Simulation summary

DFT (PBEsol) run on LaPrZn6Si4 (P6/mmm) (remark: doubtful) finished: N(E) within ~0.4 eV of E_F = 0.909 states/eV per atom
DFT (PBE) run on Ga3Sb2N (Cc) (remark: doubtful) finished: N(E) within ~0.4 eV of E_F = 0.065 states/eV per atom
r2SCAN meta-GGA run on CoCuTe4 (P21/c) finished: N(E) within ~0.4 eV of E_F = 0.354 states/eV per atom
DFT (PBE) run on Au2NiSn3 (R-3c) finished: N(E) within ~0.4 eV of E_F = 0.463 states/eV per atom
WC run on KBa2Bi3O9 (P-3m1), on the lattice of KBa2Nb3O9 finished: N(E) within ~0.4 eV of E_F = 0.083 states/eV per atom
r2SCAN meta-GGA run on GdErV2O8 (I-4m2) (remark: doubtful: the run may have ended in a false, metastable or unconverged electronic or spin state) finished: N(E) within ~0.4 eV of E_F = 0.235 states/eV per atom, spin polarization near E_F = -100 %
rev-vdW-DF2 run on PtSnNb2Se8 (P3m1), on the lattice of PtSnV2Se8 finished: N(E) within ~0.4 eV of E_F = 0.401 states/eV per atom
DFT-LDA run on WSiC2 (P3m1), pressure: 8 GPa finished: N(E) within ~0.4 eV of E_F = 0.325 states/eV per atom
DFT (PBEsol) run on antiperovskite Fe3GaN, FM (remark: doubtful: the average over energy may be far from the value at the Fermi level itself, and can even change the other way) finished: N(E) within ~0.4 eV of E_F = 0.945 states/eV per atom
r2SCAN+rVV10 run on rhombohedral B13N2 finished: N(E) within ~0.4 eV of E_F = 0.179 states/eV per atom
DFT (PBE) run on Hf4AlC3 (P63/mmc) finished: N(E) within ~0.4 eV of E_F = 0.226 states/eV per atom
DFT-LDA run on InAg3O2 (Cmme) finished: N(E) within ~0.4 eV of E_F = 0.148 states/eV per atom